Calculated properties

Calculations on B1 CaSe with GW (G₀W₀@PBE) yield a computed band gap of 3.59 eV. As measured, it has a band gap of 3.85 eV (NaCl structure, 2 K, indirect, X-Gamma). Calculations on TaMo2 (I4/mmm) (on the lattice of TaNi2) with GGA-PBEsol yield a resistivity times mean free path, ρλ (in the basal plane) of 5.114 10⁻¹⁶ Ω m² and a resistivity times mean free path, ρλ (along c) of 4.729 10⁻¹⁶ Ω m². With WC, we obtain for TaAs2 (I4/mmm) a density of states within about 0.2 eV of the Fermi level of 0.440 states/eV per atom and a mean Fermi velocity of 8.997 10⁵ m/s. Calculations on TaNbAg2 (P4/mmm, tetragonal) with PET-OMAD-S (machine-learned potential) yield a lowest optical phonon at the zone centre (negative if imaginary) of 89.58 cm⁻¹.